amorphous InGaZnO4 of low density (5.24 g/cm³), O atom (neighbours Ga at 1.75 Å (which has 3 O), Zn at 1.98 Å (5 O), Zn at 2.01 Å (4 O); 3.06 Å from the defect) at an O vacancy (charge +2; the missing O was bonded to 2 Ga and 1 Zn; nearest metals Ga at 2.3 Å, Ga at 2.8 Å, Zn at 3.4 Å and In at 4.0 Å)
functional: r²SCAN with a full core hole
remark: such values missed their lab check; a learned potential made the glass
O K-edge absorption onset shift relative to the same atom without the defect: -1.94 eV
O K-edge NEXAFS centroid shift referenced to the same atom without the defect: -0.46 eV